Simulation summary

[HSE06] IrN6Na3O12 (space group R-3m, #166): electronic contribution to the dielectric constant = 2.67, refractive index = 1.64, optical birefringence = 0.124, below-bandgap Fresnel reflectance = 0.058, electronic polarizability = 22.9 Å³ per formula unit
[HSE06] Ca3(BO3)P (space group P63/mmc): electronic contribution to the dielectric constant = 4.42, refractive index = 2.10, optical birefringence = 0.132, below-bandgap Fresnel reflectance = 0.126, electronic polarizability = 16.7 Å³ per formula unit
[HSE06] FeP4 (space group C2221): electronic contribution to the dielectric constant = 14.3, refractive index = 3.78, optical birefringence = 0.126, below-bandgap Fresnel reflectance = 0.338, electronic polarizability = 13.7 Å³ per formula unit
[HSE06] CaHBr (space group P4/nmm): electronic contribution to the dielectric constant = 3.68, refractive index = 1.92, optical birefringence = 0.023, below-bandgap Fresnel reflectance = 0.099, electronic polarizability = 6.51 Å³ per formula unit
[HSE06] MgSc2O4 (space group Fd-3m): electronic contribution to the dielectric constant = 3.46, refractive index = 1.86, optical birefringence = 0.000, below-bandgap Fresnel reflectance = 0.091, electronic polarizability = 9.00 Å³ per formula unit
[r2SCAN and r2SCAN+rVV10] Cu2SiTe3 (space group Cc): electronic contribution to the dielectric constant = 14.4, ionic part of the relative permittivity = 1.22, refractive index = 3.80, optical birefringence = 0.378, below-bandgap Fresnel reflectance = 0.340, electronic polarizability = 30.0 Å³ per formula unit
[HSE06] F2O7Te2V2 (space group P-1, #2): electronic contribution to the dielectric constant = 4.10, refractive index = 2.02, optical birefringence = 0.243, below-bandgap Fresnel reflectance = 0.115, electronic polarizability = 20.1 Å³ per formula unit
[HSE06] half-Heusler ErNiSb (space group F-43m): electronic contribution to the dielectric constant = 15.0, refractive index = 3.88, optical birefringence = 0.000, below-bandgap Fresnel reflectance = 0.348, electronic polarizability = 12.1 Å³ per formula unit
[r2SCAN] zinc arsenide ZnAs2 (space group I4122, #98): electronic contribution to the dielectric constant = 14.3, ionic part of the relative permittivity = 5.63, refractive index = 3.78, optical birefringence = 0.173, below-bandgap Fresnel reflectance = 0.338, electronic polarizability = 12.5 Å³ per formula unit
[HSE06] MnOSe (space group Pnma): electronic contribution to the dielectric constant = 11.4, refractive index = 3.37, optical birefringence = 1.698, below-bandgap Fresnel reflectance = 0.295, electronic polarizability = 8.68 Å³ per formula unit
[r2SCAN and r2SCAN+rVV10] orthorhombic InLiSe2: electronic contribution to the dielectric constant = 5.31, ionic part of the relative permittivity = 2.78, refractive index = 2.30, optical birefringence = 0.044, below-bandgap Fresnel reflectance = 0.156, electronic polarizability = 14.6 Å³ per formula unit; vs measured: refractive index 2.2977 (single crystal, at 1000 nm, least principal value, as-grown crystal, n_X)
[r2SCAN+U and HSE06] silver jarosite (AgFe3H6O14S2): electronic contribution to the dielectric constant = 3.29, ionic part of the relative permittivity = 7.16, refractive index = 1.81, optical birefringence = 0.074, below-bandgap Fresnel reflectance = 0.084, electronic polarizability = 26.7 Å³ per formula unit; vs measured: refractive index 1.8895 (argentojarosite, at 589 nm)
[r2SCAN and r2SCAN+rVV10] barium strontium calcium sulfide BaSrCa2S4 (space group Imma, #74): electronic contribution to the dielectric constant = 4.53, ionic part of the relative permittivity = 6.83, refractive index = 2.13, optical birefringence = 0.006, below-bandgap Fresnel reflectance = 0.130, electronic polarizability = 27.1 Å³ per formula unit
[r2SCAN] AgAlO6Si2 (space group C2/c, #15): electronic contribution to the dielectric constant = 2.73, ionic part of the relative permittivity = 3.53, refractive index = 1.65, optical birefringence = 0.046, below-bandgap Fresnel reflectance = 0.061, electronic polarizability = 11.4 Å³ per formula unit
[HSE06] CaMgO2 (space group Pmmn): electronic contribution to the dielectric constant = 3.26, refractive index = 1.81, optical birefringence = 0.019, below-bandgap Fresnel reflectance = 0.082, electronic polarizability = 4.75 Å³ per formula unit
[HSE06] yttrium cobalt bromide Y6CoBr10 (space group P-1, #2): electronic contribution to the dielectric constant = 5.13, refractive index = 2.27, optical birefringence = 0.191, below-bandgap Fresnel reflectance = 0.150, electronic polarizability = 70.9 Å³ per formula unit